low-density amorphous structure of InGaZnO$_{4}$ at 5.53 grams per cubic centimetre, O atom (bonded to 2 In and 2 Zn; 3.05 Å from the defect) at an O vacancy (charge 0; the missing O was bonded to 2 In and 1 Ga; nearest metals In at 1.5 Å, Ga at 1.7 Å, In at 2.5 Å, Zn at 3.2 Å and In at 3.5 Å) by DFT (r2SCAN) (remark: not checked against measurements; a learned potential made the glass; with the core hole its sign may differ) -> O 1s BE shift (initial state only) vs. mean O BE of the defect-free film -0.39 eV, initial-state O 1s core-level binding energy shift relative to the same atom in the defect-free structure -0.03 eV